Computed values

formula; space group; system; method; remark; a_iso(⁹¹Zr) [MHz]
HfZrO4; Pc; complex of Sc on the Hf site and Sc on the Hf site, polar orthorhombic phase, Hf and Zr in alternate (001) planes, charge -1, spin 1/2, about C1 symmetry, nucleus: Zr with 7 O at 2.04 to 2.25 Å, 2.25 Å from the atom with the most spin; r2SCAN on HSE06 geometries; "this charge is never the stable one; the isotropic part is numerically unsure by about 3 MHz; the isotropic part lacks core polarization; in a test radical the isotropic part was over 25% off the all-electron value"; 7.94